Calculated properties

Q: What does DFT-r2SCAN give for Ca2Rh4SnSb3 (P-4m2, #115)?
A: The Ca 3d partial density of states at the Fermi level per eV per Ca atom is 0.34, the Rh 4d partial density of states at the Fermi level per eV per Rh atom is 0.56, the Sn 5s partial density of states at the Fermi level per eV per Sn atom is 0.039, the Sn 5p partial density of states at the Fermi level per eV per Sn atom is 0.33, the Sb 5s partial density of states at the Fermi level per eV per Sb atom is 0.026 and the Sb 5p partial density of states at the Fermi level per eV per Sb atom is 0.39.

Task: estimate the DFT-r2SCAN result for Cu3VTe2Se2 (Cmm2, #35).
Answer: m_e* 2.00 m0

Task: estimate the DFT-r2SCAN result for Ca5Ag2In (I4/mcm).
Answer: spectral reflectance R(λ) at 450 nm 68 %, spectral reflectance R(λ) at 550 nm 68 %, spectral reflectance R(λ) at 633 nm 69 % and spectral reflectance R(λ) at 650 nm 69 %

Q: What does DFT-r2SCAN give for La2TiCuAs2O2 (P-4m2, #115)?
A: The minimum La–O interatomic distance is 2.38 Å, the minimum Cu–As interatomic distance is 2.51 Å and the minimum Ti–As interatomic distance is 2.51 Å.

Q: What does DFT-HSE06 give for Tl2BaI4 (Cmmm)?
A: The calculated minimum direct band gap is 2.80 eV, the calculated band gap with SOC is 2.17 eV and the calculated minimum direct band gap with spin-orbit coupling is 2.36 eV.

Q: What does r²SCAN+rVV10 give for Rb2CdGaSb2 (Ibam, #72)?
A: The Ga 4p orbital occupancy per atom is 1.9, the Sb 5s orbital occupancy per atom is 1.7, the antimony 5s band centre (filled states only, Fermi level at zero) is -9.36 eV, the Sb 5p orbital occupancy per atom is 4.1 and the antimony 5p band centre (filled states only, Fermi level at zero) is -2.55 eV.

Task: estimate the DFT-r2SCAN result for Zr2Au2In (P4/mbm, #127).
Answer: optical dielectric constant (real part, 633 nm) 2.8 and imaginary permittivity ε″ at 633 nm 22

Q: What does r²SCAN+rVV10 shifted to the HSE06 gap give for Sc3SBr7 (P3m1, #156)?
A: The refractive index n (λ → ∞) is 2.07, the clamped-ion dielectric permittivity ε(∞) is 4.30, the optical constant n at 589 nm is 2.16, the birefringence Δn at long wavelengths is 0.088, the refractive-index anisotropy at 589 nm is 0.108 and the Abbe value is 17.

Q: What does DFT-r2SCAN give for ordered CeSe0.5S0.5 (R-3m, #166)?
A: The formation energy from the elements is -2.25 eV/atom.

Q: What does DFT-r2SCAN give for Ca4Mg2Ag5 (Ibam, #72)?
A: The Ag 4d orbital occupancy per atom is 9.9 and the silver 4d band centre (filled states only, Fermi level at zero) is -5.10 eV.

Q: What does r²SCAN+U give for Cs2Cu2IrO6 (R-3m, #166)?
A: The O 2p orbital occupancy per atom is 5.0 and the oxygen 2p band centre (filled states only, Fermi level at zero) is -3.41 eV.

Q: What does DFT-r2SCAN give for Y2MgHfN (P4/mmm, #123)?
A: The interband imaginary permittivity ε″ at 3 eV is 13 and the interband imaginary permittivity ε″ at 5 eV is 4.3.

Q: What does r²SCAN+rVV10 give for YInSe3 (R3m, #160)?
A: The mean Bader effective charge Q_B of Y is 1.95 e, the mean Bader effective charge Q_B of In is 1.14 e and the mean Bader effective charge Q_B of Se is -1.03 e.

Task: estimate the DFT-r2SCAN result for Zn3BeSe4 (P-43m, #215).
Answer: C11 98.7 GPa, C12 53.3 GPa and C44 46.3 GPa

Task: estimate the r²SCAN+U result for RbLi2CeBr6 (R-3, #148).
Answer: net magnetization 0.10 μB per atom

Task: estimate the DFT-r2SCAN result for GdYCu2O2Te2 (P4mm).
Answer: absolute value of the nuclear quadrupole coupling constant of oxygen 0.232 MHz and maximum oxygen nuclear quadrupole resonance (NQR) frequency 0.064 MHz

Task: estimate the DFT-r2SCAN result for MoPd2Si3 (Pmc2_1, #26).
Answer: mean imaginary part of the interband dielectric function from 800 to 2500 nm 15

Q: What does DFT-r2SCAN give for Ca2Mg3Pt2 (C2/m)?
A: The mean atomic volume is 22.2 Å³/atom.

Task: estimate the r²SCAN+rVV10 result for La3NTe3 (C2/m, #12).
Answer: mean La Bader volume 23.2 Å³, mean N Bader volume 16.9 Å³ and mean Te Bader volume 44.7 Å³

Q: What does DFT-r2SCAN give for ThSn2 (Cmcm, #63)?
A: The worst-axis resistivity scaling figure of merit ρ_0 × λ is 49.3 ×10⁻¹⁶ Ω m².

Task: estimate the DFT-r2SCAN result for Er(HSO4)3-II.
Answer: G 23.0 GPa, tensile modulus 54.2 GPa, Poisson ratio 0.18, D_calc 3.49 g/cm^3, incompressibility K 25.7 GPa and universal anisotropic index 1.1

Task: estimate the DFT-r2SCAN result for MnIr2Ga4 (R-3m, #166).
Answer: Ga 4p orbital occupancy per atom 2.2 and gallium 4p band centre (filled states only, Fermi level at zero) -4.34 eV

Q: What does DFT-r2SCAN give for Rb3NaV2O7 (C2/m, #12)?
A: The K/G is 1.75, the longitudinal sound velocity is 4.16 km/s, the transverse elastic wave velocity v_t is 2.37 km/s, the average sound velocity is 2.63 km/s, the Debye temperature is 302 K and the κ_min is 0.74 W/m-K.

Task: estimate the r²SCAN+rVV10 result for C10H12CuN4O4 (P2_1/c, #14).
Answer: effective mass of holes in the c direction 20 m0

Q: What does r²SCAN + spin-orbit coupling give for Tl2CuAsO4 (P2_1/c, #14)?
A: The r2SCAN E_g w/ SOC is 1.41 eV.

Task: estimate the DFT-r2SCAN result for NbMnB4 (P6/mmm, #191).
Answer: net magnetization 0.47 μB per atom

Task: estimate the DFT-r2SCAN result for Y2MgZn (P4/mmm).
Answer: interband imaginary permittivity ε″ at 0.5 eV 53, interband imaginary permittivity ε″ at 0.75 eV 33, interband imaginary permittivity ε″ at 1 eV 30, interband imaginary permittivity ε″ at 1.25 eV 26, interband imaginary permittivity ε″ at 1.5 eV 20 and interband imaginary permittivity ε″ at 2 eV 19

Task: estimate the DFT-HSE06 result for C6H10O3 (P3_2, #145).
Answer: calculated minimum direct band gap 6.28 eV and calculated band gap with SOC 6.28 eV

Q: What does r²SCAN+rVV10 give for SrGdAuSe3 (Cmcm)?
A: The mean Sr Bader volume is 19.3 Å³, the mean Gd Bader volume is 17.0 Å³, the mean Au Bader volume is 23.4 Å³ and the mean Se Bader volume is 30.7 Å³.

Task: estimate the DFT-r2SCAN result for La2Zn4Al3Si (P-4m2, #115).
Answer: intraband plasma frequency 3.56 eV, root-mean-square Fermi velocity 5.95 ×10⁵ m/s, ρ_0 × λ 25.4 ×10⁻¹⁶ Ω m², minimum unscreened plasma frequency 2.49 eV, maximum plasma frequency 3.98 eV and resistivity–mean free path product along the best axis 21.4 ×10⁻¹⁶ Ω m²

Q: What does DFT-r2SCAN give for Mn3CoSi4 (R3, #146)?
A: The minimum Co–Si interatomic distance is 2.25 Å and the minimum Mn–Si interatomic distance is 2.32 Å.

Task: estimate the DFT-r2SCAN result for LaPtAuAl5 (Imm2, #44).
Answer: absorption cross section per particle volume (C_abs/V) for a small sphere immersed in water, 400 to 700 nm 11 μm²/μm³ and absorption cross section per particle volume (C_abs/V) for a small sphere immersed in water, 700 to 1350 nm 4.8 μm²/μm³